Ba2Ag2SeS2 (space group C2/m) / r2SCAN+rVV10 / enthalpy of formation -1.40 eV per atom
Cu3TiCl2F6 (space group P-1) / r2SCAN+U / enthalpy of formation -2.16 eV per atom
Sc2TiAl9 (space group P4/mmm) / DFT-r2SCAN / enthalpy of formation -0.46 eV per atom
Ca3Zn2Ge4 (space group C2/m) / DFT-r2SCAN / enthalpy of formation -0.56 eV per atom